First-principles data

1. interstitial Al inside the layer in free-standing monolayer 2H-WSe2: HSE06 hybrid DFT (remark: the same atoms are lower as another defect; such sites, shapes and spins missed their lab check) shortest Al–Se bond length, charge state +1 2.34 Å, net atomic charge of Al from Bader analysis, charge state +1 2.07 e, spin magnetic moment per supercell, charge state 0 1 μ_B, shortest Al–Se bond length, charge state 0 2.34 Å, net atomic charge of Al from Bader analysis, charge state 0 2.06 e, spin magnetic moment per supercell, charge state -1 0.0 μ_B
2. As$_{2}$Se$_{3}$ [C2/m, No. 12], Al$_\text{As}$, 4i Wyckoff site, 6 Se neighbours, mean distance 2.68 Å: r2SCAN+rVV10 (remark: this charge state isn't settled) d$_{min}$(Al–Se), q = -2 2.50 Å, displacement of Al from the lattice site in charge state -2 0.18 Å
3. cubic ZnSe, Al$_\text{i}$: HSE06 hybrid DFT (remark: this charge state isn't settled) d$_{min}$(Al–Se), q = +3 2.39 Å
4. 2H-MoSe$_{2}$, Al$_\text{i}$: HSE06 hybrid DFT d$_{min}$(Al–Se), q = +3 2.51 Å, d$_{min}$(Al–Se), q = +2 2.54 Å